When Ba2IrZnO6 (Fm-3m) is calculated with MS1 (remark: doubtful: it includes the strain energy of another functional's geometry), the heat of formation is -1.82 eV/atom.

We ran SevenNet-l3i5 (machine-learned potential) on Mg2OsGa3 (R-3m) and found that its bulk modulus is 110 GPa.

When BaW2O4 (I41/amd) is calculated with PBEsol, the average volume per atom is 12.6 Å3/atom.

We ran v2-sregTM on MoIr₇ (P6̄m2, no. 187) (lattice parameters set to MoCo₇ values) (remark: doubtful) and found that its electronic density of states near the Fermi level (within about 0.2 eV) is 0.645 states/eV per atom.

When RhCo₂Ni₈ (C2/m, no. 12) (biaxial ε∥ = -2.4%, (010) plane) is calculated with PBEsol, the average volume per atom is 10.5 Å3/atom.

We ran r²SCANh on ScNiSb (F4̄3m, no. 216) (lattice parameters set to LuNiSb values) and found that its net magnetic moment μ is 0.00 Bohr magnetons per atom.

We ran HSE06 on HfZnGa (P63/mmc) and found that its computed band gap is 0.00 eV.

When Cd₄GeSiO₈ (P2/m, no. 10) (biaxial ε∥ = +0.8%, (010) plane) is calculated with HSE06, the average volume per atom is 11.3 Å3/atom.

We ran vdW-DF-C09 on TaPtS₄ (P2/m, no. 10) (lattice parameters set to VPtS₄ values) and found that its electronic density of states near the Fermi level (within about 0.2 eV) is 0.548 states/eV per atom.

We ran LDA on PtTaF₆ (Fm3̄m, no. 225) and found that its average volume per atom is 18.8 Å3/atom.

We ran SevenNet-0 (machine-learned potential) on Mn14FeSn (Amm2) and found that its frequency of the lowest Γ-point optical mode (negative values denote imaginary frequencies) is 66.77 cm⁻¹.

We ran HSE06 on Na₃NiO₂ (P4₂/mnm, no. 136) and found that its net magnetic moment μ is 0.17 Bohr magnetons per atom.

We ran PBEsol on LuNi2Al5 (Immm) and found that its heat of formation is -0.54 eV/atom.

When Pb₇SnS₆Se₂ (C2/m, no. 12) is calculated with PET-OMAD-S (machine-learned potential), the bulk modulus is 52 GPa.

When TaPd (P4/nmm, no. 129) (uniaxial [100] strain of +2%, laterally clamped) is calculated with LAK, the electronic density of states near the Fermi level (within about 0.2 eV) is 0.465 states/eV per atom and the mean Fermi speed is 4.963 10⁵ m/s.

We ran OFR2 on InAsS₂ (R3̄m, no. 166) and found that its electronic density of states near the Fermi level (within about 0.2 eV) is 0.198 states/eV per atom and its mean Fermi speed is 7.630 10⁵ m/s.

When double perovskite NaLa₂TaO₆ (biaxial ε∥ = +2.4%, (100) plane) is calculated with r2SCAN, the maximum distance from La to its first-shell neighbors is 2.904 Å and the out-of-plane strain normal to (100) is -1.639 %.

When Ag₄NiIn₃ (P2/m, no. 10) is calculated with PBEsol, the electronic density of states near the Fermi level (within about 0.2 eV) is 0.332 states/eV per atom.

We ran r²SCAN+rVV10+SOC on Cu₂SiTe₃ (Imm2, no. 44) (pressure: 2 GPa) and found that its computed band gap is 0.00 eV.

When UHg2 (P6/mmm) (+1.2% biaxial strain in the (0001) plane) is calculated with PBEsol+SOC, the electronic density of states near the Fermi level (within about 0.2 eV) is 1.605 states/eV per atom, the largest local spin magnetic moment μ_spin is 2.705 μ_B and the maximum on-site orbital magnetic moment (absolute value) is 1.945 μ_B.

We ran DD-PBE0 on lutetium tantalate (I4₁/amd, no. 141) and found that its computed band gap is 6.67 eV.

When PbCdSn₂TeSe₃ (Pmmm, no. 47) is calculated with HSE06, the computed band gap is 0.00 eV.

We ran LDA on TiIn₂AlO₆ (R3, no. 146) (biaxial ε∥ = -2%, (0001) plane) and found that its net magnetic moment μ is 0.08 Bohr magnetons per atom.

We ran PBEsol on CsErCdTe₃ (Cmcm, no. 63) (uniaxial strain ε = +0.75% along [001]) and found that its net magnetic moment μ is 0.45 Bohr magnetons per atom.